Simulation summary

Calculations on an O atom (bonded to 1 In and 2 Ga; 2.62 Å from the defect) at an O vacancy holding two H (charge 0; as two H on metals; the missing O was bonded to 2 In, 1 Ga and 1 Zn; nearest metals In at 2.1 Å, Zn at 2.2 Å, Ga at 2.3 Å, In at 2.6 Å and Zn at 3.0 Å) in glassy InGaZnO4 with LAK on r²SCAN geometries (remark: such values missed their lab check; a learned potential made the glass) yield a ¹⁷O quadrupole coupling constant (C_Q) of 6.08 MHz.